Simulation summary

Crystal; Case; Theory; Remark; Result
clean, 2×1-reconstructed (001) face of silicon; "band of the bend of SiH bonded to two Cl and Ge (the lower in wavenumber of 2 such; one mode per cell) at the reacting site after the step SiH2Cl2(g) → SiHCl2* + H* (at the two atoms of one dimer (bare Si and bare Ge)), computational cell 2.4 nm² in area"; PBEsol; the product may have lower forms; harmonic wavenumber 698 cm-1
amorphous SiO2 with 4.1 OH per nm²; "reaction O-H* + Hf(NMe2)4 → O-Hf(NMe2)3* + HNMe2 (Hf(NMe2)4 = tetrakis(dimethylamido)hafnium) at a full inhibitor layer of 2,2,6,6-tetramethyl-3,5-heptanedione (enol) (bound by Hthd + OH* → C11H19O2* + H2O; 1.4 per nm²), less one molecule per cell,, 1.45 nm² cell"; HSE06-D3(BJ)//r²SCAN+rVV10; "not checked against measurements; from a constrained structure, not a true saddle; one patch of a glass that a learned potential made; the slab has a lower form"; "transition-state energy (relative to the separated reactants) -0.97 eV; activation barrier (from the adsorbed state) 0.19 eV"
In-Y co-doped wurtzite AlN with 8.33% In and 8.33% Y on the cation sites; stress-free, Al₄₀In₄Y₄N₄₈ SQS supercell, one configuration; r²SCAN+rVV10; -; "density 3.940 g/cm³; effective polar phonon frequency (perpendicular to c) 615 cm-1; effective polar phonon frequency (along c) 554 cm-1"
amorphous InGaZnO4 of low density (5.53 g/cm³); "O atom (bonded to 1 In, 1 Ga and 1 Zn; 3.34 Å from the defect) at an O vacancy (charge +2; the missing O was bonded to 2 In and 2 Zn; nearest metals In at 2.0 Å, Zn at 2.5 Å, In at 2.6 Å, Zn at 3.1 Å and Zn at 3.3 Å)"; r2SCAN; "such values missed their lab check; a learned potential made the glass; includes a lasting rearrangement of the glass"; "quadrupole coupling C_Q of ¹⁷O -4.22 MHz; field-gradient asymmetry η 0.82"
the reaction Ru(chd)* + O* → Ru(cyclo[CH2CHCHCHCHCH])* + OH* on Ru(0001); chd: 1,3-cyclohexadiene; rev-vdW-DF2; this method puts whole depositions too far uphill; reaction energy (each species adsorbed separately) 0.29 eV
dissociation of adsorbed Al(CH₃)F₂ into adsorbed Al(CH₃)F and F on Mo(111); -; harmonic transition-state theory on rev-vdW-DF2; this method missed its lab check on barriers; "log10 of the forward rate constant in s⁻¹ (200 °C) 4.4; log10 of the forward rate constant in s⁻¹ (300 °C) 5.9; log10 of the forward rate constant in s⁻¹ (400 °C) 7.0; log10 of the backward rate constant in s⁻¹ (300 °C, per site at unit coverages) 10.2; log10 of the reaction probability per collision from the gas (300 °C) 0.0"
gaseous FeCl(CO)3; name: tricarbonylchloroiron; ωB97M-V//ωB97X-D3(BJ); not checked against measurements; anion vertical detachment energy 2.99 eV
MgO in the rock-salt structure with Be occupying 1 of the 16 Mg sites in the cell; unstressed R3m structure, pseudo-cubic axes ordered a ≤ b ≤ c; PBEsol on r²SCAN+rVV10 geometries; this method missed its lab check; "optical permittivity along a 3.18; optical permittivity along b 3.18; optical permittivity along c 3.18"